DFT results

According to DFT-PBEsol, the band of the symmetric N-H stretch of weakly hydrogen-bonded NH2 bonded to Si (one mode per cell) at the reacting site before the step N-H* + SiHCl3 → N-SiHCl2* + HCl on (0001)-oriented β-Si₃N₄ with 6.0 NH₂ and 6.0 NH surface species per nm² (cell covering 1.5 square nanometres) (remark: not checked against measurements) has an infrared intensity (per cell, field normal to the surface) of 2.7 km/mol.
According to DFT-PBEsol, the band of the O-H stretch of weakly hydrogen-bonded OH bonded to Si (the highest in wavenumber of 3 such; 2 modes per cell) at the reacting site after the step Hf-O-H* + ZrCl4 → Hf-O-ZrCl3* + HCl (earlier: HfCl4 binds at O-H and loses Cl as HCl, then H2O replaces the grafted group's Cl with OH, releasing HCl (three times)) on α-cristobalite SiO₂(101) surface with 4.9 single silanol groups per nm² (cell covering 1.6 square nanometres) (remark: not checked against measurements; the product may have lower forms; rough, from few k-points) has an infrared intensity (per cell, summed over both in-plane directions) of 530 km/mol.
According to rev-vdW-DF2, the band of the Si-H stretch of SiH bonded to three Si (one mode per cell) beside the reacting site before the step H2O(g) → OH* + H* (at the two atoms of one dimer (bare Si and bare Ge)) on otherwise H-terminated Si(001)-2×1 (cell covering 2.4 square nanometres) (remark: not checked against measurements) has an infrared intensity (per cell, field normal to the surface) of 18 km/mol.
At the r²SCAN+rVV10 level, the band of the torsion of CH3 bonded to three Mo (one mode per cell) at the reacting site after the step GaMe3 → GaMe2* + Me* on clean Mo(110) surface (cell covering 1.1 square nanometres) (remark: not checked against measurements; the product may have lower forms) shows an infrared intensity (per cell, field normal to the surface) of 0.1 km/mol.